First-principles data

According to r²SCAN+rVV10, the reaction Ge-O + H2 → Ge-H + H-O of one molecule with one Ge-O bond in GeO2 in non-crystalline form (attack on the Ge of an GeO4 unit at one 1.77 Å bond chosen for a low saddle point, leaving O shared by 2 Ge with a bridging angle of 116°) (remark: a learned potential made the glass) has a zero-point energy correction to the pre-reaction complex energy (relative to the free gas and the empty glass) of 0.04 eV.
According to LAK on r²SCAN geometries, a Zn atom (bonded to 4 O; 2.87 Å from the defect) at interstitial H (charge -1; as H on metal; nearest metals Zn at 1.7 Å, Zn at 1.8 Å, Ga at 2.2 Å, Zn at 2.9 Å and Zn at 3.1 Å) in In-Ga-Zn oxide (amorphous, 1:1:2 metal atomic ratio) (remark: such values missed their lab check; a learned potential made the glass; usually not the lowest form at this charge; includes a lasting rearrangement of the glass; the sign means little, as η is near 1) has a C_Q(⁶⁷Zn) of -22.1 MHz.
According to r²SCAN, Pca2₁ HfO2 with Al on 6.25% and Ta on 6.25% of the cation sites (stress-free, one Hf28Al2Ta2O64 SQS, monodomain, 1 = long axis, 3 = polarization direction with fluorite as the nonpolar reference) (remark: not checked against measurements) has a stiffness tensor element c44 of 91 GPa, a stiffness tensor element c55 of 74 GPa and a stiffness tensor element c66 of 119 GPa.
At the r²SCAN with a full core hole level, an O atom (neighbours Zn at 2.01 Å (which has 4 O), In at 2.12 Å (5 O), In at 2.24 Å (5 O)) in non-crystalline In-Zn oxide of metal composition In:Zn = 1:1 (pristine, quenched model 1, 1 eV broadening, energies calibrated against the measured ZnO peak) (remark: such values missed their lab check; a learned potential made the glass) shows an O K-edge absorption onset at a cross section of 0.25 Mb of 531.10 eV, a centroid energy of the O K-edge absorption spectrum between 528 and 548 eV of 538.24 eV, an O K-edge NEXAFS peak position (1st of 2) of 532.7 eV and an O K-edge absorption peak energy (2nd of 2 peaks) of 537.9 eV.
At the PBE0-D3(BJ) level, the gas-phase reaction Sc(dmap)3 + H2O → Sc(OH)(dmap)2 + Hdmap (dmap: 1-dimethylamino-2-propoxo) (remark: not checked against measurements) shows a ΔrH(298 K) of 10.4 kJ/mol and a molar reaction entropy Δ_rS_m at 298 K and 1 bar of 77 J/(mol K).
At the B2GP-PLYP-D3(BJ)//ωB97X-D3(BJ) level, gaseous SiCl2(NH3) (name: amminedichlorosilicon) (remark: not checked against measurements) shows an ionization energy without geometry relaxation of 8.50 eV, an adiabatic IP of 7.68 eV, an adiabatic electron affinity (AEA) with the anion as a loose complex of fragments of 0.55 eV and a vertical detachment energy of the anion (weakly bound fragments) of 1.65 eV.
At the PBEsol + dilute-defect thermodynamics level, Y on the Al site (YAl) in cubic Al2Y [Fd-3m, no. 227] (remark: not checked against measurements) shows an E_f^eff (300 °C, stoichiometric) of 1.71 eV, an effective formation energy at 300 °C with 0.2 at.% excess Al of 3.42 eV and an effective formation energy at 300 °C with 0.2 at.% excess Y of 0.00 eV.
At the HSE06 level, W at an interstitial site (W_i) in GaN (gallium nitride) (spin state with total moment 0 μB for defect charge +4 and 1 μB for defect charge +3, metastable form of the defect at charge +3) shows a mass-weighted structural difference ΔQ = (Σ m_i ΔR_i²)^½ between charge states +4 and +3 of 3.38 amu^½ Å and a largest single-atom relaxation between charge states +4 and +3 of 0.17 angstrom.